[DFT-r2SCAN] Ca3Mg7Cu2 intermetallic (space group R-3m): imaginary dielectric function ε2 (interband only) at 0.5 eV = 92, imaginary dielectric function ε2 (interband only) at 0.75 eV = 49, imaginary dielectric function ε2 (interband only) at 1 eV = 35, imaginary dielectric function ε2 (interband only) at 1.25 eV = 18, imaginary dielectric function ε2 (interband only) at 1.5 eV = 9.5, imaginary dielectric function ε2 (interband only) at 2 eV = 5.7
[DFT-r2SCAN] TiNi6Pd (space group P4/mmm): imaginary dielectric function ε2 (interband only) at 0.5 eV = 88, imaginary dielectric function ε2 (interband only) at 0.75 eV = 59, imaginary dielectric function ε2 (interband only) at 1 eV = 40, imaginary dielectric function ε2 (interband only) at 1.25 eV = 43, imaginary dielectric function ε2 (interband only) at 1.5 eV = 49, imaginary dielectric function ε2 (interband only) at 2 eV = 32
[DFT-r2SCAN] Sc3TiGa12 intermetallic (space group P4/mmm): imaginary dielectric function ε2 (interband only) at 3 eV = 18, imaginary dielectric function ε2 (interband only) at 5 eV = 11
[DFT-r2SCAN] zirconium platinum germanide (Zr2PtGe) (space group P2_1/m): imaginary dielectric function ε2 (interband only) at 0.5 eV = 61, imaginary dielectric function ε2 (interband only) at 0.75 eV = 31, imaginary dielectric function ε2 (interband only) at 1 eV = 30, imaginary dielectric function ε2 (interband only) at 1.25 eV = 24, imaginary dielectric function ε2 (interband only) at 1.5 eV = 20, imaginary dielectric function ε2 (interband only) at 2 eV = 15
[DFT-r2SCAN] lithium lanthanum rhodium boride (Li2La2Rh4B) (space group I4/mmm): imaginary dielectric function ε2 (interband only) at 3 eV = 15, imaginary dielectric function ε2 (interband only) at 5 eV = 8.5
[DFT-r2SCAN] calcium yttrium nickel silicide (CaYNi2Si4) (space group Amm2): imaginary dielectric function ε2 (interband only) at 0.5 eV = 43, imaginary dielectric function ε2 (interband only) at 0.75 eV = 31, imaginary dielectric function ε2 (interband only) at 1 eV = 22, imaginary dielectric function ε2 (interband only) at 1.25 eV = 13, imaginary dielectric function ε2 (interband only) at 1.5 eV = 10, imaginary dielectric function ε2 (interband only) at 2 eV = 13
[DFT-r2SCAN] HfNiGe2 (space group P4/nmm): imaginary dielectric function ε2 (interband only) at 3 eV = 13, imaginary dielectric function ε2 (interband only) at 5 eV = 10
[DFT-r2SCAN] TiPd2Al3 intermetallic (space group P4/mmm): imaginary dielectric function ε2 (interband only) at 3 eV = 12, imaginary dielectric function ε2 (interband only) at 5 eV = 7.2
[DFT-r2SCAN] CaHfAu2 intermetallic (space group P4/mmm): imaginary dielectric function ε2 (interband only) at 0.5 eV = 42, imaginary dielectric function ε2 (interband only) at 0.75 eV = 18, imaginary dielectric function ε2 (interband only) at 1 eV = 21, imaginary dielectric function ε2 (interband only) at 1.25 eV = 16, imaginary dielectric function ε2 (interband only) at 1.5 eV = 8.6, imaginary dielectric function ε2 (interband only) at 2 eV = 11
[DFT-r2SCAN] HfPdPtCu intermetallic (space group I-4m2): imaginary dielectric function ε2 (interband only) at 0.5 eV = 1.7, imaginary dielectric function ε2 (interband only) at 0.75 eV = 3.8, imaginary dielectric function ε2 (interband only) at 1 eV = 7.6, imaginary dielectric function ε2 (interband only) at 1.25 eV = 13, imaginary dielectric function ε2 (interband only) at 1.5 eV = 26, imaginary dielectric function ε2 (interband only) at 2 eV = 23
[DFT-r2SCAN] RuIr6Cu (space group P4/mmm): imaginary dielectric function ε2 (interband only) at 0.5 eV = 181, imaginary dielectric function ε2 (interband only) at 0.75 eV = 105, imaginary dielectric function ε2 (interband only) at 1 eV = 100, imaginary dielectric function ε2 (interband only) at 1.25 eV = 100, imaginary dielectric function ε2 (interband only) at 1.5 eV = 69, imaginary dielectric function ε2 (interband only) at 2 eV = 38
[DFT-r2SCAN] scandium iridium silicide (ScIr2Si4) (space group Pnma): imaginary dielectric function ε2 (interband only) at 3 eV = 16, imaginary dielectric function ε2 (interband only) at 5 eV = 9.8
[DFT-r2SCAN] Ba3Rh2Ga4 intermetallic (space group C2/m): imaginary dielectric function ε2 (interband only) at 0.5 eV = 62, imaginary dielectric function ε2 (interband only) at 0.75 eV = 43, imaginary dielectric function ε2 (interband only) at 1 eV = 29, imaginary dielectric function ε2 (interband only) at 1.25 eV = 23, imaginary dielectric function ε2 (interband only) at 1.5 eV = 19, imaginary dielectric function ε2 (interband only) at 2 eV = 14
[DFT-r2SCAN] CeMgGa intermetallic (space group P-62m): imaginary dielectric function ε2 (interband only) at 0.5 eV = 32, imaginary dielectric function ε2 (interband only) at 0.75 eV = 36, imaginary dielectric function ε2 (interband only) at 1 eV = 37, imaginary dielectric function ε2 (interband only) at 1.25 eV = 39, imaginary dielectric function ε2 (interband only) at 1.5 eV = 37, imaginary dielectric function ε2 (interband only) at 2 eV = 26
[DFT-r2SCAN] lanthanum rhodium silicide (LaRhSi) (space group P2_1/c): imaginary dielectric function ε2 (interband only) at 3 eV = 15, imaginary dielectric function ε2 (interband only) at 5 eV = 8.8
[DFT-r2SCAN] Ru2Ca2BP2 (space group C2/m): imaginary dielectric function ε2 (interband only) at 0.5 eV = 19, imaginary dielectric function ε2 (interband only) at 0.75 eV = 14, imaginary dielectric function ε2 (interband only) at 1 eV = 12, imaginary dielectric function ε2 (interband only) at 1.25 eV = 15, imaginary dielectric function ε2 (interband only) at 1.5 eV = 14, imaginary dielectric function ε2 (interband only) at 2 eV = 11
[DFT-r2SCAN] La2PtCu4Ge3 (space group P-4m2): imaginary dielectric function ε2 (interband only) at 0.5 eV = 49, imaginary dielectric function ε2 (interband only) at 0.75 eV = 44, imaginary dielectric function ε2 (interband only) at 1 eV = 35, imaginary dielectric function ε2 (interband only) at 1.25 eV = 29, imaginary dielectric function ε2 (interband only) at 1.5 eV = 23, imaginary dielectric function ε2 (interband only) at 2 eV = 16
[DFT-r2SCAN] titanium ruthenium antimonide (Ti4Ru7Sb6) (space group Im-3m): imaginary dielectric function ε2 (interband only) at 0.5 eV = 32, imaginary dielectric function ε2 (interband only) at 0.75 eV = 43, imaginary dielectric function ε2 (interband only) at 1 eV = 24, imaginary dielectric function ε2 (interband only) at 1.25 eV = 26, imaginary dielectric function ε2 (interband only) at 1.5 eV = 35, imaginary dielectric function ε2 (interband only) at 2 eV = 26
[DFT-r2SCAN] lanthanum ruthenium iridium boride (LaRu2IrB2) (space group Cmmm): imaginary dielectric function ε2 (interband only) at 0.5 eV = 23, imaginary dielectric function ε2 (interband only) at 0.75 eV = 28, imaginary dielectric function ε2 (interband only) at 1 eV = 33, imaginary dielectric function ε2 (interband only) at 1.25 eV = 30, imaginary dielectric function ε2 (interband only) at 1.5 eV = 23, imaginary dielectric function ε2 (interband only) at 2 eV = 17
[DFT-r2SCAN] ScHf3Rh4 intermetallic (space group Pmmm): imaginary dielectric function ε2 (interband only) at 0.5 eV = 47, imaginary dielectric function ε2 (interband only) at 0.75 eV = 26, imaginary dielectric function ε2 (interband only) at 1 eV = 16, imaginary dielectric function ε2 (interband only) at 1.25 eV = 13, imaginary dielectric function ε2 (interband only) at 1.5 eV = 13, imaginary dielectric function ε2 (interband only) at 2 eV = 9.2
[DFT-r2SCAN] Zr3Rh2PtZn3 (space group P-62m): imaginary dielectric function ε2 (interband only) at 0.5 eV = 117, imaginary dielectric function ε2 (interband only) at 0.75 eV = 50, imaginary dielectric function ε2 (interband only) at 1 eV = 40, imaginary dielectric function ε2 (interband only) at 1.25 eV = 21, imaginary dielectric function ε2 (interband only) at 1.5 eV = 23, imaginary dielectric function ε2 (interband only) at 2 eV = 21
[DFT-r2SCAN] praseodymium phosphide (PrP2) (space group P2_1/c): imaginary dielectric function ε2 (interband only) at 0.5 eV = 0.00, imaginary dielectric function ε2 (interband only) at 0.75 eV = 0.02, imaginary dielectric function ε2 (interband only) at 1 eV = 0.72, imaginary dielectric function ε2 (interband only) at 1.25 eV = 4.7, imaginary dielectric function ε2 (interband only) at 1.5 eV = 8.9, imaginary dielectric function ε2 (interband only) at 2 eV = 12
[DFT-r2SCAN] La2Mg4NiRh intermetallic (space group Amm2): imaginary dielectric function ε2 (interband only) at 3 eV = 11, imaginary dielectric function ε2 (interband only) at 5 eV = 4.4
[DFT-r2SCAN] Sr2AgGa4Sn3 intermetallic (space group P-4m2): imaginary dielectric function ε2 (interband only) at 3 eV = 18, imaginary dielectric function ε2 (interband only) at 5 eV = 5.0
[DFT-r2SCAN] holmium nickel silicide (Ho2Ni3Si5) (space group Ibam): imaginary dielectric function ε2 (interband only) at 3 eV = 16, imaginary dielectric function ε2 (interband only) at 5 eV = 11
[DFT-r2SCAN] HfNi2Pt intermetallic (space group Cmcm): imaginary dielectric function ε2 (interband only) at 3 eV = 20, imaginary dielectric function ε2 (interband only) at 5 eV = 10
[DFT-r2SCAN] palladium germanide (Pd3Ge) (space group Pm-3m): imaginary dielectric function ε2 (interband only) at 0.5 eV = 38, imaginary dielectric function ε2 (interband only) at 0.75 eV = 37, imaginary dielectric function ε2 (interband only) at 1 eV = 36, imaginary dielectric function ε2 (interband only) at 1.25 eV = 40, imaginary dielectric function ε2 (interband only) at 1.5 eV = 48, imaginary dielectric function ε2 (interband only) at 2 eV = 48
[r2SCAN+rVV10] potassium barium selenide (K8BaSe6) (space group I-42m): imaginary dielectric function ε2 (interband only) at 0.5 eV = 0.63, imaginary dielectric function ε2 (interband only) at 0.75 eV = 0.30, imaginary dielectric function ε2 (interband only) at 1 eV = 0.13, imaginary dielectric function ε2 (interband only) at 1.25 eV = 0.07, imaginary dielectric function ε2 (interband only) at 1.5 eV = 0.03, imaginary dielectric function ε2 (interband only) at 2 eV = 0.02
[DFT-r2SCAN] yttrium tin nitride (Y3SnN2) (space group P6_3/mmc): imaginary dielectric function ε2 (interband only) at 0.5 eV = 31, imaginary dielectric function ε2 (interband only) at 0.75 eV = 27, imaginary dielectric function ε2 (interband only) at 1 eV = 22, imaginary dielectric function ε2 (interband only) at 1.25 eV = 22, imaginary dielectric function ε2 (interband only) at 1.5 eV = 20, imaginary dielectric function ε2 (interband only) at 2 eV = 12
[DFT-r2SCAN] Ta4NbMn5 (space group P4/mmm): imaginary dielectric function ε2 (interband only) at 0.5 eV = 2.1, imaginary dielectric function ε2 (interband only) at 0.75 eV = 1.7, imaginary dielectric function ε2 (interband only) at 1 eV = 6.1, imaginary dielectric function ε2 (interband only) at 1.25 eV = 20, imaginary dielectric function ε2 (interband only) at 1.5 eV = 28, imaginary dielectric function ε2 (interband only) at 2 eV = 37
[DFT-r2SCAN] zirconium iridium silicide (ZrIr3Si2) (space group C2/m): imaginary dielectric function ε2 (interband only) at 0.5 eV = 44, imaginary dielectric function ε2 (interband only) at 0.75 eV = 31, imaginary dielectric function ε2 (interband only) at 1 eV = 23, imaginary dielectric function ε2 (interband only) at 1.25 eV = 23, imaginary dielectric function ε2 (interband only) at 1.5 eV = 22, imaginary dielectric function ε2 (interband only) at 2 eV = 19
[r2SCAN+rVV10] Ba2Cu2SbP (space group P-6m2): imaginary dielectric function ε2 (interband only) at 3 eV = 7.8, imaginary dielectric function ε2 (interband only) at 5 eV = 7.6